Task: estimate the rev-vdW-DF2 result for a parallel bilayer of WSe2 in AbA BcB stacking (under a vertical pressure of 0.5 GPa, sites lettered from the bottom, anions in capitals) (remark: not checked against measurements).
Answer: valence band edge E<sub>v</sub> relative to the vacuum above the top surface -5.221 eV and conduction band minimum relative to the top vacuum level -3.914 eV

Q: What does rev-vdW-DF2 give for 3L MoSe<sub>2</sub>/WSe<sub>2</sub>/MoSe<sub>2</sub> (AbA BcB CaC, bottom → top) (stacking notation starts at the bottom, capitals mark anions, common in-plane lattice imposed on the layers) (remark: not checked against measurements)?
A: The valence band edge E<sub>v</sub> relative to the vacuum above the top surface is -5.252 eV and the conduction band minimum relative to the top vacuum level is -4.216 eV.

Q: What does rev-vdW-DF2 with spin-orbit coupling give for a parallel bilayer of GaSe-type AlTe on InSe in AbbA CaaC stacking (stacking notation starts at the bottom, capitals mark anions, common in-plane lattice imposed on the layers) (remark: not checked against measurements)?
A: The VBM relative to the vacuum level above (at 0.15 of the way from Γ to K) is -5.318 eV, the layer 1 character of the valence-band maximum (bottom layer = 1) is 30 %, the layer 2 character of the valence-band maximum (bottom layer = 1) is 70 %, the conduction band edge at Γ with respect to the vacuum level above the slab is -4.398 eV, the layer-resolved CBM weight (layer 1, numbered bottom to top) is 83 % and the layer-resolved CBM weight (layer 2, numbered bottom to top) is 17 %.

Q: What does rev-vdW-DF2 with spin-orbit coupling give for a bilayer of MoSSe (S-Mo-Se from the bottom) in AbA BcB stacking (sites lettered from the bottom, anions in capitals) (remark: not checked against measurements)?
A: The E<sub>v</sub>(Γ) vs. top-surface vacuum level is -4.753 eV, the layer 1 character of the valence-band maximum (bottom layer = 1) is 73 %, the layer 2 character of the valence-band maximum (bottom layer = 1) is 27 %, the conduction band edge at K with respect to the vacuum level above the slab is -3.858 eV, the layer-resolved CBM weight (layer 1, numbered bottom to top) is 0.00 % and the layer-resolved CBM weight (layer 2, numbered bottom to top) is 100 %.

Task: estimate the HSE06 on r2SCAN+rVV10 geometries result for an anti-aligned SnSe<sub>2</sub> bilayer in the AbC AcB registry (anion sites in capitals, lowest plane first, at a biaxial strain of -4%) (remark: not checked against measurements).
Answer: valence band edge relative to the vacuum level above the top surface (at 0.20 of the distance from Γ to M) -6.041 eV, layer 1 character of the valence-band maximum (bottom layer = 1) 55 %, layer 2 character of the valence-band maximum (bottom layer = 1) 45 %, CBM at M vs. vacuum (top surface) -4.938 eV, layer-resolved CBM weight (layer 1, numbered bottom to top) 41 % and layer-resolved CBM weight (layer 2, numbered bottom to top) 59 %

Q: What does PBEsol with spin-orbit coupling give for the SnS-type phase of monolayer SnS (-2% in-plane biaxial strain, relaxed starting from a polar phase) (remark: not checked against measurements; it has no polar well)?
A: The valence band maximum relative to the vacuum above (at 0.75 of the way from Γ to X) is -4.404 eV and the conduction band edge at Γ with respect to the vacuum level above the slab is -3.278 eV.

Task: estimate the rev-vdW-DF2 with spin-orbit coupling result for a 4-layer stack of H-MoTe2 in AbA CaC AcA CaC stacking (site order: bottom to top, uppercase = anion) (remark: not checked against measurements).
Answer: VB edge position at K relative to E<sub>vac</sub> on the upper side -4.897 eV, layer 1 character of the valence-band maximum (bottom layer = 1) 98 %, layer 2 character of the valence-band maximum (bottom layer = 1) 2 %, layer 3 character of the valence-band maximum (bottom layer = 1) 0.00 %, layer 4 character of the valence-band maximum (bottom layer = 1) 0.00 % and energy of the conduction band bottom at 0.60 of the Γ-to-K line with the top-side vacuum level set to zero -4.149 eV

Q: What does optB86b-vdW give for parallel bilayer InSe with AbbA BccB stacking (P = 0.5 GPa along the layer normal, ABC notation starting at the bottom, uppercase for anion sites) (remark: not checked against measurements)?
A: The valence band edge E<sub>v</sub> relative to the vacuum above the top surface is -5.787 eV and the conduction band minimum relative to the top vacuum level is -4.794 eV.

Q: What does optB86b-vdW give for an antiparallel bilayer of WSi2N4 in AbBcBbA BaAcAaB stacking (site order: bottom to top, uppercase = anion) (remark: not checked against measurements)?
A: The valence band edge E<sub>v</sub> relative to the vacuum above the top surface is -5.266 eV and the conduction band minimum relative to the top vacuum level is -3.233 eV.

Q: What does rev-vdW-DF2 give for a bilayer of WSSe (Se-W-S from the bottom) on MoSSe (Se-Mo-S from the bottom) in AbA BaB stacking (stacking notation starts at the bottom, capitals mark anions, common in-plane lattice imposed on the layers) (remark: not checked against measurements)?
A: The valence band edge E<sub>v</sub> relative to the vacuum above the top surface is -5.961 eV and the conduction band minimum relative to the top vacuum level is -5.196 eV.

Q: What does LDA give for a bilayer of α-In2Se3-type Ga2S3 (fourfold side down) on α-In2Se3-type Ga2S3 (fourfold side up) in AcBbA BaAcB stacking (site order: bottom to top, uppercase = anion) (remark: not checked against measurements)?
A: The valence band edge E<sub>v</sub> relative to the vacuum above the top surface is -6.925 eV and the conduction band minimum relative to the top vacuum level is -5.359 eV.

Task: estimate the HSE06 on r2SCAN+rVV10 geometries result for a bilayer of H-WSTe (Te-W-S from the bottom) on MoSe2 in AbA BcB stacking (stacking notation starts at the bottom, capitals mark anions, common in-plane lattice imposed on the layers) (remark: not checked against measurements).
Answer: E<sub>v</sub>(Γ) vs. top-surface vacuum level -6.169 eV, layer 1 character of the valence-band maximum (bottom layer = 1) 2 %, layer 2 character of the valence-band maximum (bottom layer = 1) 98 %, conduction band edge at K with respect to the vacuum level above the slab -5.358 eV, layer-resolved CBM weight (layer 1, numbered bottom to top) 100 % and layer-resolved CBM weight (layer 2, numbered bottom to top) 0.00 %

Task: estimate the rev-vdW-DF2 result for an antiparallel bilayer of boron phosphide on WS2 in AbA Ba stacking (stacking notation starts at the bottom, capitals mark anions, common in-plane lattice imposed on the layers) (remark: not checked against measurements).
Answer: valence band edge E<sub>v</sub> relative to the vacuum above the top surface -5.300 eV and conduction band minimum relative to the top vacuum level -4.359 eV

Q: What does rev-vdW-DF2 with spin-orbit coupling give for an antiparallel bilayer of SnS2 on H-MoTe2 in AbA CbA stacking (sites lettered from the bottom, anions in capitals, strained to a common lattice) (remark: not checked against measurements; rough, as the gap is nearly or fully closed)?
A: The VB edge position at K relative to E<sub>vac</sub> on the upper side is -5.317 eV, the layer 1 character of the valence-band maximum (bottom layer = 1) is 99 %, the layer 2 character of the valence-band maximum (bottom layer = 1) is 1 %, the CBM at M vs. vacuum (top surface) is -5.259 eV, the layer-resolved CBM weight (layer 1, numbered bottom to top) is 14 % and the layer-resolved CBM weight (layer 2, numbered bottom to top) is 86 %.

Task: estimate the r2SCAN+rVV10 result for 4 ML MoS<sub>2</sub> with layer sequence (AbA)(BcB)(CaC)(BcB) (site order: bottom to top, uppercase = anion) (remark: not checked against measurements).
Answer: E<sub>v</sub>(Γ) vs. top-surface vacuum level -5.517 eV, layer 1 character of the valence-band maximum (bottom layer = 1) 6 %, layer 2 character of the valence-band maximum (bottom layer = 1) 34 %, layer 3 character of the valence-band maximum (bottom layer = 1) 47 %, layer 4 character of the valence-band maximum (bottom layer = 1) 12 % and conduction band edge at K with respect to the vacuum level above the slab -4.439 eV

Q: What does LDA give for a 5-layer stack of WS2 in AbA CaC AbA BaB AbA stacking (sites lettered from the bottom, anions in capitals) (remark: not checked against measurements)?
A: The valence band edge E<sub>v</sub> relative to the vacuum above the top surface is -5.305 eV and the conduction band minimum relative to the top vacuum level is -4.357 eV.

Q: What does rev-vdW-DF2 with spin-orbit coupling give for a bilayer of H-MoSTe (Te-Mo-S from the bottom) on MoSe2 in AbA BaB stacking (sites lettered from the bottom, anions in capitals, strained to a common lattice) (remark: not checked against measurements)?
A: The VBM relative to the vacuum level above (at 0.06 of the way from Γ to K) is -6.147 eV, the layer 1 character of the valence-band maximum (bottom layer = 1) is 2 %, the layer 2 character of the valence-band maximum (bottom layer = 1) is 98 %, the conduction band edge at K with respect to the vacuum level above the slab is -5.434 eV, the layer-resolved CBM weight (layer 1, numbered bottom to top) is 100 % and the layer-resolved CBM weight (layer 2, numbered bottom to top) is 0.00 %.

Q: What does r2SCAN+rVV10 give for a parallel bilayer of BN in Ab Bc stacking (at +2% biaxial strain, sites lettered from the bottom, anions in capitals) (remark: not checked against measurements)?
A: The VB edge position at K relative to E<sub>vac</sub> on the upper side is -6.040 eV, the layer 1 character of the valence-band maximum (bottom layer = 1) is 100 %, the layer 2 character of the valence-band maximum (bottom layer = 1) is 0.00 %, the CBM at M vs. vacuum (top surface) is -1.059 eV, the layer-resolved CBM weight (layer 1, numbered bottom to top) is 37 % and the layer-resolved CBM weight (layer 2, numbered bottom to top) is 63 %.

Task: estimate the rev-vdW-DF2 with spin-orbit coupling result for an anti-aligned HfSe<sub>2</sub> bilayer in the AbC AcB registry (P = 1 GPa along the layer normal, ABC notation starting at the bottom, uppercase for anion sites) (remark: not checked against measurements).
Answer: E<sub>v</sub>(Γ) vs. top-surface vacuum level -5.386 eV, layer 1 character of the valence-band maximum (bottom layer = 1) 76 %, layer 2 character of the valence-band maximum (bottom layer = 1) 24 %, CBM at M vs. vacuum (top surface) -5.164 eV, layer-resolved CBM weight (layer 1, numbered bottom to top) 6 % and layer-resolved CBM weight (layer 2, numbered bottom to top) 94 %

Q: What does r2SCAN+rVV10 give for a parallel SnS<sub>2</sub> homobilayer with the stacking sequence AbC BcA (site order: bottom to top, uppercase = anion) (remark: not checked against measurements)?
A: The valence band edge relative to the vacuum level above the top surface (at 0.32 of the distance from Γ to M) is -7.091 eV, the layer 1 character of the valence-band maximum (bottom layer = 1) is 50 %, the layer 2 character of the valence-band maximum (bottom layer = 1) is 50 %, the CBM at M vs. vacuum (top surface) is -5.355 eV, the layer-resolved CBM weight (layer 1, numbered bottom to top) is 50 % and the layer-resolved CBM weight (layer 2, numbered bottom to top) is 50 %.

Q: What does rev-vdW-DF2 give for a 2 QL α-In<sub>2</sub>Se<sub>3</sub> film (AcBbA BcCaB from bottom to top, four-coordinate sides face to face) (P = 0.5 GPa along the layer normal, ABC notation starting at the bottom, uppercase for anion sites) (remark: not checked against measurements; a layer's own planes slip at some shifts, so it may keep its form only by symmetry)?
A: The valence band edge E<sub>v</sub> relative to the vacuum above the top surface is -6.486 eV and the conduction band minimum relative to the top vacuum level is -6.030 eV.

Task: estimate the LDA result for a 3-layer stack of GaS in AbbA BaaB AbbA stacking (sites lettered from the bottom, anions in capitals) (remark: not checked against measurements).
Answer: valence band edge E<sub>v</sub> relative to the vacuum above the top surface -5.922 eV and conduction band minimum relative to the top vacuum level -4.186 eV

Task: estimate the rev-vdW-DF2 result for a 3-layer MoSe<sub>2</sub> slab with the stacking sequence AbA-BaB-AbA (site order: bottom to top, uppercase = anion) (remark: not checked against measurements).
Answer: valence band edge E<sub>v</sub> relative to the vacuum above the top surface -5.282 eV and conduction band minimum relative to the top vacuum level -4.281 eV

Task: estimate the rev-vdW-DF2 with spin-orbit coupling result for monolayer InSe on a polar monolayer of α-In2Se3-type Ga2Te3 (1×1 on 1×1 cells, the polar layer strained to fit, the polar layer's dipole towards InSe, which lies on its fourfold side) (remark: not checked against measurements; rough, as the gap is nearly or fully closed).
Answer: valence band edge relative to the vacuum level above the top surface (at 0.09 of the distance from Γ to M) -4.656 eV, layer 1 character of the valence-band maximum (bottom layer = 1) 90 %, layer 2 character of the valence-band maximum (bottom layer = 1) 10 %, conduction band edge position E<sub>c</sub> relative to the upper vacuum level, at 0.96 of the way from the zone center to M -4.700 eV, layer-resolved CBM weight (layer 1, numbered bottom to top) 95 % and layer-resolved CBM weight (layer 2, numbered bottom to top) 5 %